Compound	Space group	Functional	Result
Bi2MnCl8	C2/m	r²SCAN+U+rVV10	electron effective mass along b 0.42 m₀; electron effective mass me* at 28° to [101] 1.2 m₀; electron effective mass me* at 21° to [10−1] 9.1 m₀
C10H7Br2NO3S	P-1	r²SCAN+rVV10	conduction-band effective mass at 4° to the b direction 2.7 m₀; mn* at 4° to the bc-plane normal 12 m₀
Na2Sc2USe6	C2/m	r²SCAN+rVV10	me* at 4° from a 7.1 m₀; electron effective mass along b 11 m₀; electron mass 4° off the ab-plane normal 36 m₀
RbNa2SbS4	I-42m	r²SCAN+rVV10	ab-plane effective electron mass 1.2 m₀; electron m* (∥ c) 0.91 m₀
Sr3MnHf2O9	P-3m1	r²SCAN+U	ab-plane effective electron mass 2.6 m₀; electron m* (∥ c) 2.5 m₀
C12H26Cl4N2O2Pt	P-1	r²SCAN+rVV10	electron effective mass along b 0.81 m₀
SrCuScS3	P2_1/m	DFT (r2SCAN)	electron effective mass along b 0.37 m₀; me* at 2° from a 0.53 m₀; electron mass 2° off the ab-plane normal 12 m₀
CsHg2PuBr8	P-1	r²SCAN+rVV10	electron effective mass me* at 4° to [01−1] 8.0 m₀; me* at 23° from a 17 m₀; electron effective mass me* at 16° to [1−1−1] 26 m₀
Y7FeCl12	R-3	r²SCAN+rVV10	ab-plane effective electron mass 8.6 m₀; electron m* (∥ c) 17 m₀
Li4PmDy3Se8	R-3m	DFT (r2SCAN)	ab-plane effective electron mass 0.45 m₀; electron m* (∥ c) 0.59 m₀
TaNbPt2Ga2	Pm	DFT (r2SCAN)	conduction-band effective mass normal to the (001) plane 0.19 m₀; electron effective mass along b 0.28 m₀; me* along a 0.28 m₀
Y2O2Se	I4/mmm	DFT (r2SCAN)	ab-plane effective electron mass 1.9 m₀